Simulation summary

Calculations on MnGa2Br8 in C2/m with r2SCAN+U+rVV10 yield a splitting between the top valence band and the next same-spin band of 0.06 eV.
Calculations on CoMoO4Cl in P4/nmm with r2SCAN+U+rVV10 yield a splitting between the top valence band and the next same-spin band of 0.01 eV.
Calculations on ungemachite (K3Na8Fe(NO3)2(SO4)6·6H2O) with r2SCAN+U+rVV10 yield a splitting between the top valence band and the next same-spin band of 0.00 eV and an absolute energy difference between the majority- and minority-spin VBMs of 0.00 eV.
Calculations on ScAlIrO6 in P-31c with DFT (r2SCAN) yield a splitting between the top valence band and the next same-spin band of 0.00 eV.
Calculations on La2NiSnO6 in R-3 with r2SCAN+U yield a splitting between the top valence band and the next same-spin band of 0.23 eV.
With r2SCAN+rVV10, we obtain for NpBr3Cl in Pmma a splitting between the top valence band and the next same-spin band of 0.00 eV.
With DFT (r2SCAN), we obtain for Nb4SiSe8 in R3m a splitting between the top valence band and the next same-spin band of 0.10 eV.
With DFT (r2SCAN), we obtain for Na4Cr3NpS8 in R-3m a splitting between the top valence band and the next same-spin band of 0.25 eV.